Computed values

amorphous Al₂O₃ film surface with an areal OH density of 7.2/nm², reaction O-H* + Ru(EtCp)2 → O-Ru(EtCp)* + EtCpH (Ru(EtCp)2 = bis(ethylcyclopentadienyl)ruthenium), lateral cell area: 1.11 nm² by ωB97M-V//r2SCAN+rVV10 (remark: not checked against measurements; one patch of a glass that a learned potential made; the slab has a lower form) → reaction energy with the products still adsorbed, referenced to the separated reactants 0.52 eV, reaction energy from the separated reactants to the separated products 1.45 eV, energy required to desorb the gaseous product 0.93 eV
amorphous HfO2 with 6.7 OH per nm², tetrakis(tert-butoxo)hafnium adsorbed on a full inhibitor layer of butanethiol (bound by BuSH + OH* → C4H9S* + H2O; 3.3 per nm²), 1.19 nm² cell by rev-vdW-DF2//r2SCAN+rVV10 (remark: not checked against measurements; crowded by its periodic images; one patch of a glass that a learned potential made) → adsorption energy of the intact molecule, negative when bound -0.95 eV
amorphous Si₃N₄ substrate covered with NH₂ at 4.3 per nm² and NH at 4.3 per nm², etch step (*N)SiF3 + HF(g) + NH3(g) → *NH + NH3(g) + SiF4(g) (HF breaking the last Si-N back bond, with NH3 as the proton's relay; once the site has reacted with 2 HF; the site also has a dative bond to *NH2), reacting Si initially bonded to three F (1.61, 1.61, 1.63 Å) and two N (1.73, 2.15 Å), breaking the 1.73 Å bond, cell area 1.16 nm² by HSE06-D3(BJ)//r2SCAN+rVV10 (remark: one patch of a glass that a learned potential made; one site of one small amorphous model; the surface is metastable, as it has a lower form) → theoretical band gap of the thin slab before the reaction step, including surface states 4.64 eV, vacuum-referenced highest occupied eigenvalue of the slab prior to the step -5.59 eV, slab conduction band minimum (CBM) including surface states, relative to vacuum, before reaction -0.95 eV
single Pt atom on freestanding monolayer h-BN with a tetravacancy (one N and its three nearest neighbours missing) by rev-vdW-DF2 on r2SCAN+rVV10 geometries (remark: the same calculation in r2SCAN+rVV10 missed its lab check) → binding strength at the deepest site, measured from the isolated atom (positive if bound) 6.61 eV, energy at the global minimum site vs. adatom on the pristine sheet -4.82 eV
TiAl₃ (I4/mmm, tetragonal), aluminum vacancy migration, self-diffusion, chemical potential range limited by elemental solids or spontaneous vacancy formation, neighboring compounds on the phase diagram disregarded by r²SCAN (remark: this method missed its lab check; an upper bound; diffusion in real samples may be far faster) → diffusion activation energy at the equilibrium vacancy concentration under Ti-rich conditions 2.89 eV, diffusion activation energy at the equilibrium vacancy concentration under Al-rich conditions 3.47 eV
the gas-phase reaction Nb(OEt)5 + H2 → NbH(OEt)4 + EtOH by transition-state theory on ωB97M(2)//PBE0-D3(BJ) (remark: not checked against measurements; the saddle lies below the separated products) → log10 of the rate per molecule in s⁻¹ at a co-reactant partial pressure of 100 Pa and 200 °C -9.0, log10 of the rate per molecule in s⁻¹ at a co-reactant partial pressure of 100 Pa and 300 °C -6.8, log10 of the rate per molecule in s⁻¹ at a co-reactant partial pressure of 100 Pa and 400 °C -5.3
gas-phase dissociative ionization e⁻ + MoCpH(CO)2 → MoH(CO)2 + Cp⁺ + 2 e⁻ by r2SCAN-D4//ωB97X-D3(BJ) (remark: not checked against measurements; a ground state's spin is unsure) → reaction threshold energy from thermochemistry at 0 K 12.29 eV
MoO(NH₃)Cl₃* → MoOCl₃* + NH₃* on the Mo/N-terminated β-Mo₂N(001) surface by harmonic transition-state theory on optB88-vdW//rev-vdW-DF2 (remark: the same calculation in rev-vdW-DF2 missed its lab check on barriers; the program warned about an electronic state; a lower minimum than the products' lies just after the saddle; only an estimate, as no saddle converged) → log10 of the reverse rate constant in s⁻¹ at 300 °C, per site at unit coverages 4.5
gaseous GeHFCl2, name: dichlorofluorogermane by r2SCAN-D4//ωB97X-D3(BJ) (remark: not checked against measurements) → IE_ad 11.17 eV, adiabatic electron affinity (AEA) 1.43 eV, vertical detachment energy of the anion 3.24 eV
GaN, antimony replacing nitrogen (SbN), charge +2, spin 1, about C1 symmetry, nucleus: N with 4 Ga at 1.91 to 1.98 Å, 3.16 Å from the atom with the most spin by r2SCAN on HSE06 geometries (remark: the ground state is unsure) → quadrupolar coupling constant C_Q for nitrogen-14 0.68 MHz, ∫(ρ↑ − ρ↓) dV over the atom's Voronoi cell 0.107 electrons
m-phase (P21/c) ZrO₂ containing 6.25 at.% Sr on a cation basis and compensating V_O on 3.12% of the O sites, with Sr successively filling adjacent cation planes parallel to (001) of the polar phase, relaxed lattice, Zr₃₀Sr₂O₆₂ simulation cell by DFT-LDA (remark: not checked against measurements) → shortest lattice parameter of the pseudocubic cell 5.132 Å, middle pseudocubic lattice parameter 5.185 Å, longest pseudocubic lattice parameter 5.256 Å
amorphous InGaZnO₄ quenched at 3 K/ps, Ga atom (with a share of the trapped electrons; neighbours O at 1.89, 1.89 and 1.99 Å; nearest metal Zn at 2.50 Å; 1.43 Å from the defect) at an O vacancy holding one H (charge -1; as H on metal; the missing O was bonded to 2 Ga and 1 Zn; nearest metals Zn at 1.4 Å, Ga at 1.4 Å, Ga at 2.0 Å, Zn at 3.4 Å and Zn at 3.7 Å) by HSE06 on r2SCAN geometries (remark: such values missed their lab check; a learned potential made the glass; it may ionize in a larger cell; metals trap two of the electrons, and in HSE06 such forms are almost never as stable as charge +1) → ⁷¹Ga quadrupole coupling C_Q (eQV_zz/h) -24.9 MHz, asymmetry parameter η of the electric field gradient tensor 0.73
a Ga vacancy near the interface of Al2O3 on GaN(0001), 6.1 Å into the GaN from interface 1, the Ga face, (0001), of GaN against Al2O3, at a site bonded to 4 N by TASK (remark: one site in one model; a metastable level in HSE06; the defect moves or rebonds away from this site; the same calculation in HSE06 missed its lab check) → trap energy E_T − E_V for the +3/+2 transition, with respect to the GaN valence band 0.53 eV
hexagonal La₂O₃ (P3̄m1, trigonal), vacancy–hydrogen defect pair (V_La–Hᵢ), ground-state structure at each charge state q by r²SCAN (remark: the pair may not be bound; not checked against measurements) → V_rel (q = -4, E_F = VBM) 16.1 Å3, defect relaxation volume in charge state -4 at E_F = E_CBM 15.0 Å3, change in formation energy per unit tensile biaxial strain in the (001) plane for charge state -4 with the Fermi level at the valence band maximum -341 meV/%, strain derivative of the defect formation energy for uniaxial stress along [100] (tensile strain positive), charge state -4, E_F at the VBM, minimum over defect orientations -68 meV/%, maximum strain derivative of the defect formation energy over orientations, uniaxial tension along [100], charge state -4, Fermi level at the VBM -60 meV/%
amorphous indium gallium zinc oxide with an atomic ratio of In:Ga:Zn = 2:3:1, O atom (bonded to 1 In, 2 Ga and 1 Zn; 3.72 Å from the defect) at interstitial H (charge -1; as H on metal; nearest metals Ga at 1.5 Å, Ga at 1.9 Å, Ga at 3.1 Å, Ga at 3.6 Å and In at 3.8 Å) by HSE06 on r2SCAN geometries (remark: such values missed their lab check; a learned potential made the glass; usually not the lowest form at this charge; includes a lasting rearrangement of the glass) → ¹⁷O quadrupole coupling constant (C_Q) 3.41 MHz
MoO₂(C₂H₅)F* → MoO₂(C₂H₄)F* + H* on Mo(110) by r2SCAN+rVV10//rev-vdW-DF2 (remark: this method puts whole depositions too far uphill) → energy change of the surface reaction, each species adsorbed on its own -0.96 eV